According to r²SCAN+rVV10, aniline adsorbed on a free monolayer of WS2 (coverage 0.72 per nm², intact) has a shortest nonbonded C···S distance between adsorbate C and surface S of 3.38 Å. According to r²SCAN+rVV10, CO adsorbate on a substrate-free MoS2 monolayer (coverage 0.72 per nm², intact) has a shortest nonbonded C···S distance between adsorbate C and surface S of 3.52 Å and a largest C-O bond length change, adsorbed minus free molecule of 0.000 Å.